HSE06 on r2SCAN+rVV10 geometries gives cation-codoped polar orthorhombic ZrO$_{2}$ containing Mg (3.12% of cation sites) and W (3.12% of cation sites) (stress-free, one Zr$_{30}$MgWO$_{64}$ SQS, homogeneous ferroelectric reversal along the tetragonal-mediated path) (remark: not checked against measurements) a ferroelectric switching barrier of 35.2 meV per formula unit. DD-PBE0 on HSE06 geometries predicts that an Os atom occupying a Zr lattice site in baddeleyite (zirconium dioxide) (charge -3, spin 1/2, about C1 symmetry, nucleus: O with 1 Os at 2.08 Å and 3 Zr at 2.11 to 2.23 Å, 2.08 Å from the atom with the most spin) (remark: this charge is never the stable one) has a ¹⁷O Fermi contact term of 0.10 MHz, an anisotropic part b of the ¹⁷O hyperfine interaction (A∥ = a$_{iso}$ + 2b) of -3.03 MHz, a nuclear quadrupole coupling constant of ¹⁷O of -3.13 MHz and a site spin magnetisation (Voronoi-cell integration) of 0.011 electrons. transition-state theory on r2SCAN+rVV10 predicts that a single Ti adatom on monolayer WSe$_{2}$ under 1.5% of biaxial tension (remark: this method missed its lab check on barriers) has a jump rate per path along the easiest diffusion direction at 25 °C of 2.3e+07 s⁻¹, a jump rate per path along the easiest diffusion direction at 100 °C of 3.5e+08 s⁻¹, a jump rate per path along the easiest diffusion direction at 250 °C of 7.7e+09 s⁻¹ and a jump rate per path along the easiest diffusion direction at 400 °C of 4.3e+10 s⁻¹. HSE06 predicts that interstitial H near the interface of HfO2/SiO2 on Si0.5Ge0.5(001) strained to Si (0.6 Å into the amorphous SiO2 from interface 1, the upper (001) face of Si0.5Ge0.5 against SiO2, bonded to 1 Ge + 1 Si at charge +1, bonded to 1 Si at charge -1) (remark: one site in one model; its rebonding leaves an atom further out short of a bond; this method missed its lab check) has a defect level above the Si$_{0.5}$Ge$_{0.5}$ VBM for a change of charge from 0 to -1 with atoms frozen in the initial-state geometry of 0.73 eV, a reorganization energy in the final charge state, q = 0 → -1 of 0.36 eV and a mass-weighted structural difference between the equilibrium geometries in charge states 0 and -1 of 4.4 amu^½ Å. PBEsol on HSE06 geometries gives Ir on Zn's site in wurtzite ZnO [P63mc] (charge +1, spin 1, about Cs symmetry, nucleus: Ir with 5 O at 2.01 to 2.14 Å, part of the defect and with the most spin) (remark: transition-metal guests' couplings missed their lab check; the orbital term is left out, and may be large; the isotropic part lacks core polarization) an anisotropic ¹⁹³Ir hyperfine constant b (A∥ = a + 2b) of -20.1 MHz. PBEsol on HSE06 geometries gives a Cd atom occupying a Mg lattice site in periclase (magnesium oxide) (charge +1, spin 1/2, about D2h symmetry, nucleus: O with 5 Mg at 2.09 to 2.15 Å and 1 Cd at 2.17 Å, 3.04 Å from the atom with the most spin, mean of 2 alike) a ¹⁷O Fermi contact term of -11.1 MHz, an anisotropic part b of the ¹⁷O hyperfine interaction (A∥ = a$_{iso}$ + 2b) of -20.2 MHz, a nuclear quadrupole coupling constant of ¹⁷O of -3.59 MHz and a site spin magnetisation (Voronoi-cell integration) of 0.127 electrons. RPBE on r2SCAN geometries gives a Ni atom occupying a Ru lattice site in RuSi (ruthenium monosilicide) [Pm-3m] (remark: not checked against measurements) a heat of solution of nickel (references: bulk Ni and bulk Ru) of 1.36 eV. HSE06 on r2SCAN geometries gives a Ga atom (bonded to 4 O at 1.80 to 1.93 Å) in amorphous In-Ga-Zn oxide (In:Ga:Zn = 1:3:6) (defect-free, quenched sample 6) (remark: such values missed their lab check; a learned potential made the glass) a NQCC C_Q for Ga-71 of -22.2 MHz. LDA on r2SCAN+rVV10 geometries gives a free-standing (001) film of 6 cation layers cut from antipolar orthorhombic (Pbca) Hf0.5Zr0.5O2 (indexed on a 10.0 × 5.2 × 5.1 Å cell, Hf and Zr in alternate planes, bare, doped with 1 Sr for Hf and 1 O vacancy per 53 Å² cell, dopants in the outermost cation layer) (remark: the same calculation in r2SCAN+rVV10 missed its lab check; the doped film is only metastable with the dopants in the middle; includes a rearrangement of a face with the dopants in the middle) a Sr dopant segregation energy from the center of the film (negative favors segregation) of -2.026 eV per Sr. r²SCAN gives a free-standing (110) nanofilm (thickness 0.99 nm) of CuAl$_{2}$ (copper dialuminide) [I4/mcm] (atomic layers: 9, termination: Al on both faces, as-cut spacing to next Al layer: 1.35 Å, adsorbate: ordered Cl on top face, coverage: 4.9 atoms/nm², temperature: 300 K, transport direction: [001], projection: atomic spheres) a fraction of the ballistic conductance carried by the adsorbed Cl atoms of 2.4 %, a fraction of the ballistic conductance carried by layer 1 from the top (Al) of 6.8 %, a fraction of the ballistic conductance carried by layer 2 from the top (Al) of 4.4 %, a fraction of the ballistic conductance carried by layer 3 from the top (Cu) of 22.9 %, a fraction of the ballistic conductance carried by layer 4 from the top (Al) of 5.5 % and a fraction of the ballistic conductance carried by layer 5 from the top (Al) of 9.6 %. r²SCAN predicts that IrAl$_{3}$ [P6$_{3}$/mmc] (Na$_{3}$As structure, sheared on the (0001) plane in the [-12-10] direction, all other stresses zero) (remark: past the first instability in r2SCAN) has a normal strain ε$_{n}$ across the shear plane at γ = 21% of 0.2 %, a normal strain ε$_{n}$ across the shear plane at γ = 24.5% of 0.6 %, a normal strain ε$_{n}$ across the shear plane at γ = 28% of 0.8 %, a normal strain ε$_{n}$ across the shear plane at γ = 31.5% of 1.0 % and a normal strain ε$_{n}$ across the shear plane at γ = 35% of 1.0 %. r2SCAN+rVV10 predicts that a loss peak (mostly the O-H stretch of hydrogen-bonded OH bonded to Si) in the infrared difference spectrum (after less before, reacting groups only, field normal to the surface, 20 cm-1 line width) of the step O-HfCl3* + H2Se → O-HfCl2(SeH)* + HCl (earlier: HfCl4 binds at O-H and loses Cl as HCl) on α-cristobalite SiO$_{2}$(101) surface with 4.9 single silanol groups per nm² (1.6 nm² supercell) (remark: such values missed their lab check in r2SCAN+rVV10; the product may have lower forms) has a harmonic frequency ω of 3634 cm⁻¹. rev-vdW-DF2 on r2SCAN+rVV10 geometries predicts that one H2 molecule in amorphous GeSe network (deepest energy well in a single cell, centered 2.91 Å from the closest atom of the undisturbed matrix, with a closest contact of 2.75 Å between H and Se) (remark: not checked against measurements; a learned potential made the glass) has a solution energy E$_{sol}$ (gas-phase reference, negative = bound) of -0.01 eV. DD-RSH-CAM gives an Ag atom occupying a Ga lattice site in ordered Ga$_{0.125}$Al$_{0.875}$N [Cm] (alloy with an ordered atomic arrangement) an Ag–N nearest-neighbour bond length for charge +4 of 2.14 Å, an Ag displacement from the ideal lattice site, charge state +4 of 0.74 Å, an Ag–N nearest-neighbour bond length for charge +1 of 2.15 Å, an Ag displacement from the ideal lattice site, charge state +1 of 0.00 Å, an Ag–N nearest-neighbour bond length for charge 0 of 2.13 Å and an Ag displacement from the ideal lattice site, charge state 0 of 0.08 Å. transition-state theory on RPBE//r2SCAN+rVV10 gives the etch step (*Si)2(*SiCl)SnCl → the surface without it + SnCl2(g) (SnCl2 leaving, with its neighbour's Cl; Sn in place of the reacting Si atom) on (100) silicon with a 2×1 dimer reconstruction and every dimer atom singly Cl-terminated (1.18 nm² supercell) (remark: r2SCAN+rVV10 missed its lab check on barriers; a structure isn't fully relaxed; for the first to leave a perfect terrace; the saddle may be that of another motion) a log10 of the barrier-crossing rate constant in s⁻¹ at 25 °C of -40.8, a log10 of the barrier-crossing rate constant in s⁻¹ at 250 °C of -16.8 and a log10 of the barrier-crossing rate constant in s⁻¹ at 600 °C of -4.0. PW6B95-D3(BJ)//ωB97X-D3(BJ) gives the initial complex of Si(CH$_{3}$)$_{2}$(OCH$_{3}$)$_{2}$ with Al(CH$_{3}$)$_{3}$ on the gas-phase ligand-exchange pathway to Si(CH$_{3}$)$_{3}$(OCH$_{3}$) + Al(CH$_{3}$O)(CH$_{3}$)$_{2}$ (spin singlet) (remark: not checked against measurements) an enthalpy minus the summed enthalpies of the isolated reactants, all at 298 K of -82.7 kJ mol⁻¹. PBEsol + spin-orbit coupling + Landauer transport predicts that Si at the Σ9 (114)[1-10] symmetric tilt grain boundary in fcc Ir (Ir-site substitution, solute areal density 0.8 nm⁻²) (remark: the same calculation in r2SCAN missed its lab check on pure metals' clean boundaries; a lower structure may exist; may not be converged) has an excess specific resistance relative to the clean boundary of 0.026 fΩ m², a Sharvin-corrected specific resistance of 0.610 fΩ m², a mean electron reflectance of 54.3 % and an areal Landauer conductance of 0.8890 ×10¹⁵ S/m². binary-encounter-Bethe (BEB) theory on G0W0 levels//ωB97X-D3(BJ) predicts that gaseous SiMe(SiH3) (name: methyl(silyl)silicon) (remark: not checked against measurements) has a total electron-impact ionization cross section at 10 eV of 0.527 Å², a total electron-impact ionization cross section at 12 eV of 1.34 Å², a total electron-impact ionization cross section at 15 eV of 3.09 Å², a total electron-impact ionization cross section at 20 eV of 6.26 Å², a total electron-impact ionization cross section at 30 eV of 10.1 Å² and a total electron-impact ionization cross section at 50 eV of 12.2 Å². r2SCAN with HSE06 band edges predicts that interstitial Pd in magnesium aluminate spinel (Δμ$_{i}$ = 0 for all elements, relative to the elemental phases) (remark: a lower state may be missing; not checked against measurements) has a formation energy with the Fermi level at midgap of 7.21 eV and a favoured charge state with the Fermi energy at the middle of the band gap of 1 e. r²SCAN predicts that a Zn atom (bonded to 5 O; to 4 O without the defect; 3.44 Å from the defect) at interstitial H (charge -1; as H on metal; nearest metals In at 1.8 Å, Zn at 1.9 Å, Zn at 2.1 Å, In at 2.9 Å and In at 2.9 Å) in a-InZnO (In:Zn = 1:2) (remark: such values missed their lab check; a learned potential made the glass; usually not the lowest form at this charge) has a QCC C_Q for Zn-67 of -18.1 MHz and an electric field gradient asymmetry parameter of 0.51. HSE06-D3(BJ) on r2SCAN+rVV10 geometries gives a two-layer stack of MgBr$_{2}$ atop HfSe$_{2}$ in the antiparallel registry lying halfway between AbC AcB and AbC BaC (sites labeled bottom to top, uppercase for anions and lowercase for cations, strained to the same lattice parameter) (remark: not checked against measurements) an electrostatic potential offset between vacuum plateaus (top minus bottom) of 72.6 mV. r²SCAN predicts that a free-standing (010) nanofilm (thickness 2.48 nm) of ZrSi$_{2}$ (zirconium disilicide) [Cmcm] (slab of 16 atomic planes cleaved to leave Si 2.14 Å above the underlying Zr plane on each face, conduction along [100] at 300 K) (remark: not checked against measurements) has a ballistic-limit G/W of 12.5 G₀/nm, a G$_{ballistic}$/A of 0.391 ×10¹⁵ S/m², a ballistic conductance per area normalized to the bulk value of 1.18 and a fraction of bulk conductivity at the same constant scattering time of 0.970. PBE0-D3(BJ)//ωB97X-D3(BJ) gives the gas-phase protolysis Pt(CH3)2Cp(OH) + H2O → Pt(CH3)Cp(OH)2 + CH4 (remark: the same calculation in ωB97M-V missed its lab check on activation energies; part of the path wasn't followed, so the barrier may be higher) an enthalpy of the singlet transition state relative to the separated reactants at 298 K of 157.3 kJ mol⁻¹. HSE06 on r2SCAN geometries predicts that an O atom (neighbours In at 2.10 Å (which has 6 O), In at 2.14 Å (5 O), In at 2.15 Å (6 O); 2.86 Å from the defect) at interstitial H (charge -1; as H on metal; nearest metals Zn at 1.6 Å, In at 1.9 Å, Zn at 2.2 Å, In at 3.2 Å and In at 3.2 Å) in a-InZnO (In:Zn = 1:1) (remark: such values missed their lab check; a learned potential made the glass; usually not the lowest form at this charge) has a ¹⁷O C_Q of 5.63 MHz and an electric field gradient asymmetry parameter of 0.36.